Crystal	Space group	System	Functional	Remark	⁹¹Zr isotropic hyperfine coupling constant [MHz]
zircon (ZrSiO4)	-	fluorine-vacancy pair (F_O–V_O), charge 0, spin 1/2, about Cs symmetry, nucleus: Zr with 7 O at 2.08 to 2.29 Å and 1 F at 2.09 Å, 4.37 Å from the atom with the most spin	HSE	hardly checked against measurements for such a metal; this charge is never the stable one; much of the isotropic part may be the PAW potential's error; the isotropic part is numerically unsure by about 3 MHz; the orbital term is left out, and may be large; the isotropic part lacks core polarization	-10.9
monoclinic ZrO2	P21/c	Ga on Zr's site next to Ta on Zr's site, charge -1, spin 1/2, about C1 symmetry, nucleus: Zr with 7 O at 2.04 to 2.28 Å, 3.42 Å from the atom with the most spin	HSE	hardly checked against measurements for such a metal; the isotropic part is numerically unsure by about 3 MHz; the isotropic part lacks core polarization	-12.6
wurtzite AlN	P6_3mc	zirconium-nitrogen pair (Zr_Al–N_i), charge +1, spin 1/2, about C1 symmetry, nucleus: Zr with 6 N at 2.03 to 2.66 Å, part of the defect, 2.06 Å from the atom with the most spin	r²SCAN on HSE06 geometries	the isotropic part is numerically unsure by about 3 MHz; the isotropic part lacks core polarization; in a test radical the isotropic part was over 25% off the all-electron value	9.79
m-HfO2	-	indium-zirconium pair (In_Hf–Zr_Hf), charge 0, spin 1/2, about C1 symmetry, nucleus: Zr with 7 O at 2.02 to 2.27 Å, part of the defect, 3.87 Å from the atom with the most spin	PBEsol on HSE06 geometries	the isotropic part is numerically unsure by about 3 MHz; the isotropic part lacks core polarization	0.46
ordered Hf0.5Zr0.5O2	Pc	chromium substituting for hafnium (Cr_Hf), polar orthorhombic phase, Hf and Zr in alternate (001) planes, charge +1, spin 1/2, about C1 symmetry, nucleus: Zr with 7 O at 2.03 to 2.30 Å, 3.33 Å from the atom with the most spin	PBEsol on HSE06 geometries	hardly checked against measurements for such a metal; may be spin-contaminated; the isotropic part is numerically unsure by about 3 MHz; the isotropic part lacks core polarization	-16.2
rock-salt MgO	-	zirconium substituting for magnesium (Zr_Mg), charge +1, spin 1/2, about D4h symmetry, nucleus: Zr with 6 O at 2.10 to 2.18 Å, part of the defect and with the most spin	PBEsol on HSE06 geometries	hardly checked against measurements for such a metal; much of the isotropic part may be the PAW potential's error; the isotropic part is numerically unsure by about 3 MHz; the orbital term is left out, and may be large; the isotropic part lacks core polarization	89.8
low quartz (SiO2)	-	zirconium-sodium pair (Zr_Si–Na_i), charge 0, spin 1/2, about C1 symmetry, nucleus: Zr with 4 O at 1.97 to 2.06 Å, part of the defect and with the most spin	DD-PBE0 on HSE06 geometries	hardly checked against measurements for such a metal; this charge is never the stable one; much of the isotropic part may be the PAW potential's error; the isotropic part is numerically unsure by about 3 MHz; the orbital term is left out, and may be large; the isotropic part lacks core polarization	-117